crystal & system & method & remark & mean phonon-defect scattering rate (2 THz) [ns⁻¹] & mean phonon-defect scattering rate (3 THz) [ns⁻¹] & mean phonon-defect scattering rate (4 THz) [ns⁻¹] & mean phonon-defect scattering rate (6 THz) [ns⁻¹] & mean phonon-defect scattering rate (8 THz) [ns⁻¹] & mean phonon-defect scattering rate (12 THz) [ns⁻¹] \\
\hline
4H-silicon carbide & C-site H, 4H, C k site, +1 charge state, off-center H, free-carrier scattering neglected, defect concentration 1×10²⁰ cm⁻³ & HSE06 (partly with r²SCAN force constants) + T-matrix and Boltzmann transport & the same calculation in r2SCAN missed its lab check on dopants that give free carriers; the defect's scattering is probably a little low; from a small supercell, whose images affect the defect strongly; rough, as an atom is too loosely held to be harmonic & 7.5 & 130 & 310 & 110 & 160 & 120 \\